{"compound": "V2CuAl2Ga", "space_group": "I4/mmm, no. 139", "method": "PET-OMat-S (machine-learned potential)", "VRH shear modulus G [GPa]": 46.51, "VRH-averaged elastic modulus E [GPa]": 124.5, "elastic stiffness constant C11 [GPa]": 158.9, "elastic stiffness constant C12 [GPa]": 124.3, "elastic stiffness constant C13 [GPa]": 108.4, "elastic stiffness constant C33 [GPa]": 154.7}
{"compound": "PtCoAl", "space_group": "Pnma", "method": "MACE-MPA-0 (machine-learned potential)", "VRH shear modulus G [GPa]": 68.07, "VRH-averaged elastic modulus E [GPa]": 181.8, "energy difference ΔE with respect to the C2/m phase [meV atom⁻¹]": 16.67, "Voigt-Reuss-Hill Poisson ratio ν_VRH": 0.335, "longitudinal wave velocity of the polycrystalline aggregate [km/s]": 4.886, "speed of sound (shear waves, polycrystal) [km/s]": 2.432}